Calculated properties

compound, symmetry, method, result
SrRhPdSnSb, P4/nmm, r²SCAN, V/N 22.7 A^3/atom
Na₂BaVSe₄, I4̄2m, r2SCAN+rVV10, saturation magnetisation μ_0M_s 0.052 T; spin polarisation at the Fermi level 100 %
Pd₂AuBi, Fm3̄m, r²SCAN, calculated bandgap energy 0.00 eV
YScMg2, Fm-3m, r²SCAN, nearest-neighbour bond length d(Sc–Mg) 3.21 Å; nearest-neighbour bond length d(Y–Mg) 3.21 Å
K2PdTeS, Imm2, r2SCAN+rVV10, calculated minimum direct band gap 1.54 eV; calculated band gap including spin-orbit coupling 0.91 eV
LaYRh₂Ge₄, Immm, r²SCAN, mean imaginary dielectric constant ε₂ due to interband transitions at wavelengths of 800 to 2500 nm 29
Al2GeSe, I-42d, r²SCAN, modulus of the germanium nuclear quadrupole coupling e²Qq/h 3.05 MHz; max. NQR freq. (Ge) 0.509 MHz; principal EFG component V_zz at the Se site 1.07 ×10²¹ V/m²; asymmetry parameter of the electric field gradient at Se 0.00
CaCoC, P2₁/c, r²SCAN, C11 121 GPa; C12 74.7 GPa; C13 87.6 GPa; C22 169 GPa; C23 118 GPa; C33 200 GPa
C15H15CuN2O6P, P-1, r2SCAN+rVV10, energy above the convex hull 185 meV atom⁻¹; E_coh per atom 5.06 eV atom⁻¹; theoretical density 1.80 g/cm^3
AmMo(PO₄)₂, C2/m, r2SCAN+U, enthalpy of formation -2.69 eV atom⁻¹
Rb₂MoAs₂O₉, P1̄, r²SCAN, calculated bandgap energy 3.13 eV
Re3P4, C2/m, r²SCAN, real part of the dielectric constant at a wavelength of 633 nm 13; ε_2 at 633 nm 15